Simulation summary

## FeNaPO₄ (space group Pnma)
HSE06 hybrid DFT results
theoretical E_g (direct): 4.07 eV

## cubic SnBaO₃
GW (G0W0 from r2SCAN) results
theoretical E_g (direct): 3.43 eV
quasi-particle pole strength at the valence band top: 0.77
quasiparticle weight at the conduction band minimum: 0.84
theoretical band gap including spin-orbit coupling: 2.97 eV
theoretical minimum vertical band gap in the presence of SOC: 3.38 eV
experimental value: smallest direct gap = 3.5 eV (cubic perovskite, approximate), band gap = 3.0 eV